DFT results

According to DFT-r2SCAN, Zr<sub>4</sub>BiSb in I4mm has a C<sub>11</sub> of 137 GPa, a C<sub>12</sub> of 97.5 GPa, a C<sub>13</sub> of 82.2 GPa, a C<sub>33</sub> of 179 GPa, a C<sub>44</sub> of 10.9 GPa and a C<sub>66</sub> of 81.9 GPa.